Calculated properties

Boltzmann equation in r2SCAN+rVV10 run on Cd1 Mg2 Se5 Zn2 in Imm2 finished: off-diagonal fraction κOD/κL at 300 K (BTE, r2SCAN) = 2.17 %, lattice thermal conductivity anisotropy κ_max/κ_min at 300 K (dispersion-corrected r2SCAN) = 1.63, smallest principal value of the lattice thermal conductivity tensor at 300 K from r²SCAN with van der Waals interactions = 4.89 W/m-K, mode-averaged phonon linewidth normalized by frequency at 300 K in r2SCAN with van der Waals corrections = 1.1 %, isotropic average of the lattice thermal conductivity tensor at 300 K (Boltzmann transport, r2SCAN meta-GGA) = 6.47 W/m-K
r2SCAN, from the Fermi surface run on Mo4 Nb1 in C2/m finished: mean intraband plasma frequency = 7.67 eV
r2SCAN+rVV10, from the Fermi surface run on Bi1 Pt1 Se1 in P2₁3 finished: mean intraband plasma frequency = 3.46 eV
HSE06 run on As2 Ca2 O1 Sr2 in I4/mmm finished: calculated min. direct gap = 1.77 eV
r2SCAN+U+rVV10 run on Fe2 K3 Na1 O8 in P3̄m1 finished: modulus of elasticity in shear = 22 GPa, modulus of elasticity in tension = 56 GPa
r2SCAN+rVV10 run on KSnAs in P63mc finished: magnetic moment per atom = 0.00 Bohr magnetons per atom
r²SCAN run on Mo7 Ta1 in Immm, (1 0 3) surface finished: workfunction = 3.91 eV
the Boltzmann equation for a metal (on r2SCAN's electron-phonon coupling, with PBEsol's spin-orbit correction) run on BaAuSn in Imm2 finished: r2SCAN electron mean free path at 300 K, including any spin-orbit correction = 13.4 nm, phonon contribution to the electrical resistivity at 300 K = 61.39 μΩ-cm, 300 K resistivity of 8-nm-wide square nanowires from r2SCAN, corrected for spin-orbit interaction where applicable = 94.6 μΩ-cm, electron transport relaxation time τtr at 300 K (Drude model, r2SCAN, incl. any SOC correction) = 18.0 fs, ρ_max/ρ_min over directions (r2SCAN, SOC-corrected where applicable) = 2.35, minimum over directions of the phonon-limited resistivity ρ at 300 K (r2SCAN, with SOC correction if any) = 44.38 μΩ-cm
an optimally tuned hybrid (PBE-based, with a spin-orbit correction) run on Ga2 Mg2 Se5 in P3̄m1 finished: calculated optimally tuned hybrid-functional separation between the lowest direct gap and the fundamental gap = 0.00 eV
r2SCAN+rVV10 run on Ag2 Cd1 S1 Si1 Te3 in Cm, (0 0 1) surface, different surface termination (remark: may be polar) finished: specific surface energy = 0.73 J/m2
r²SCAN run on B2 Fe3 Tb1 in P6/mmm (remark: 4f moments left out) finished: magnetic moment per atom = 0.00 Bohr magnetons per atom
an index that was given by hand run on La2 O4 Pt1 in I4/mmm, gap: HSE06 (remark: with an index that was given by hand) finished: best focus (BF) difference between two pitches on the photomask = 15.2 nm, film thickness required to reach an optical density of 3 at 193 nm = 126 nm, extinction coefficient k of the film at 193 nm = 0.83
Boltzmann equation in r2SCAN run on Li4UO5 in I4/m finished: average frequency-normalised phonon broadening at 300 K at the r2SCAN level = 11.6 %
r²SCAN run on Li6 Mg1 in R3̄ finished: 300 K resistivity of 8-nm-wide square nanowires from r2SCAN, corrected for spin-orbit interaction where applicable = 27.2 μΩ-cm, Drude relaxation time at 300 K = 8.6 fs, phonon contribution to the resistivity at 77 K from Ziman's formula with the r2SCAN functional and any spin-orbit coupling (SOC) correction = 2.46 μΩ-cm, plasma energy ħω_p (r2SCAN) = 6.16 eV, (1/ρ)(dρ/dT) of the phonon-limited resistivity at 300 K in r2SCAN with any SOC correction = 0.365 % per K, ρ_max/ρ_min over directions (r2SCAN, SOC-corrected where applicable) = 1.11
evGW0 from r2SCAN run on In2 Sn1 Te1 in I4̄2d finished: minimum direct band gap (evGW0) = 0.26 eV
r2SCAN+rVV10 run on tetradymite-type Hf₂PTe₂ finished: average interband ε2 from 800 to 2500 nm = 9.1, average C_abs/V of a small sphere in water (λ = 700–1350 nm) = 10.5 μm² per μm³, average C_abs/V of a small sphere in water (λ = 400–700 nm) = 9.5 μm² per μm³